First-principles data

r2SCAN meta-GGA run on LuIrCu (space group Imma) finished: shear modulus = 61 GPa, Young's modulus = 163 GPa
r2SCAN meta-GGA run on monoclinic Ti2CaF10 (space group C2/m), (001)-oriented surface (remark: may be polar) finished: surface energy = 0.6 J/m2
r2SCAN meta-GGA run on rhombohedral Cu6Pd12Sb (space group R-3), (0001)-oriented surface finished: surface energy = 1.4 J/m2
r2SCAN+rVV10 run on monoclinic SnMgLa2O6 (space group P21/c) finished: density-of-states mass of the electrons = 0.69 mₑ, density-of-states mass of the holes = 1.67 mₑ, electrons' least distance to the next band, among the states near their edge = 0.41 eV, electron mass in the lightest direction = 0.58 mₑ, electron mass in the heaviest direction = 0.86 mₑ, distance from the electrons' edge to the other spin's = 0.00 eV